ordered Sc0.5Al0.5BN2 [P-42m, tetragonal] / PBEsol / electron effective mass 0.54 mₑ
Hg3 S2 Se1 [P-3m1, trigonal] / r2SCAN (remark: doubtful: it includes the strain energy of another functional's geometry) / ΔEf -0.1 eV atom⁻¹
ordered PbHf0.5Ti0.5O3 [Pmm2, orthorhombic], (001) biaxial strain, ε = +0.8% / PBEsol / calculated Eg 2.3 eV
C1 Fe3 [Pnma, orthorhombic], (100) biaxial strain, ε = +0.75% / PBEsol / spin polarisation of the electronic states near the Fermi level -9.51 % / largest local spin magnetic moment μ_spin 1.798 μ_B / ΔE vs. the undeformed cell 1.229 meV per atom
C2 Si1 Ta1 [P3m1, trigonal] / PBE (remark: without LO-TO splitting) / ω_max(Γ) 768 1/cm
ordered Mg0.75Zn0.25S [P-6m2, hexagonal] / PBE / ΔEf -1.2 eV atom⁻¹
Ru3 Ta1 [Pm-3m, cubic], +0.5% [110] uniaxial strain / LAK (remark: doubtful: the k-mesh, or the interpolation on it, may be too coarse) / ΔE vs. the undeformed cell 0.291 meV per atom / uniaxial stress (tension positive) 1.453 GPa
beta-Si3N4 [P63/m] / PBE0@PBE / calculated Eg 6.4 eV [expt.: Si3N4 (amorphous): band gap = 5.0 eV (298 K)]